DFT results

crystal & system & method & remark & (+1/0) charge transition level above the VBM of 4H-SiC [eV] \\
\hline
an O vacancy near the interface of SiO2 on 4H-SiC(1-100) & 5.5 Å into the amorphous SiO2 from interface 2, at a site bonded to 2 Si & r²SCAN & one site in one model; one charge is only metastable; the same calculation in HSE06 missed its lab check & -0.42 \\